DFT results

We ran rev-vdW-DF2 on the reaction AlH(N(CH3)2)2* → Al(N(CH3)2)2* + H* on Al-terminated Al3Ti(110) and found that its Al-H bond length in the transition state (breaking bond) is 2.87 Å, its transition-state imaginary-mode wavenumber with immobile slab atoms, sign dropped is 495 1/cm, its q_Bader(ads) at the TS is -1.47 e and its E_ZPE(TS) − E_ZPE(IS) is -0.08 eV. When the reaction AlH(Me-amd)* → Al(Me-amd)* + H* on Al/Ni-terminated NiAl(110) (Me-amd: N,N'-dimethylacetamidinate) is calculated with rev-vdW-DF2, the Al-H bond length in the transition state (breaking bond) is 2.54 Å, the transition-state imaginary-mode wavenumber with immobile slab atoms, sign dropped is 374 1/cm, the q_Bader(ads) at the TS is 0.65 e and the E_ZPE(TS) − E_ZPE(IS) is -0.05 eV. We ran rev-vdW-DF2 on the reaction AlH(N(CH3)2)2* → Al(N(CH3)2)2* + H* on Al-terminated γ-TiAl(110) and found that its Al-H bond length in the transition state (breaking bond) is 2.21 Å, its transition-state imaginary-mode wavenumber with immobile slab atoms, sign dropped is 568 1/cm, its q_Bader(ads) at the TS is -1.69 e and its E_ZPE(TS) − E_ZPE(IS) is -0.10 eV. When AlH3F* + TaF4* → TaHF4* + AlH2F* on Al3Ta(110) (Al termination) is calculated with rev-vdW-DF2 (remark: the saddle is mainly another motion than the bond's breaking), the Al-H bond length in the transition state (breaking bond) is 1.97 Å, the d_TS(H-Ta), forming bond is 3.31 Å, the transition-state imaginary-mode wavenumber with immobile slab atoms, sign dropped is 210 1/cm, the q_Bader(ads) at the TS is -2.81 e and the E_ZPE(TS) − E_ZPE(IS) is -0.01 eV.